DFT results

compound  symmetry  case  theory  remark  result
intermetallic Al2Ti  Fm-3m, no. 225  -  DFT (PBEsol)  -  density of states within about 0.2 eV of the Fermi level 0.638 states/eV per atom; mean Fermi velocity 4.126 10⁵ m/s
PbSiGe2(11-20) slab  R3m, no. 160  8.5 Å thick  DFT (PBE)  doubtful  density of states within about 0.2 eV of the Fermi level 0.244 states/eV per atom